Calculated properties

TaNb3AsP3 [Cm, monoclinic], at a pressure of 20 GPa by DFT-LDA → density of states within about 0.2 eV of the Fermi level 0.129 states/eV per atom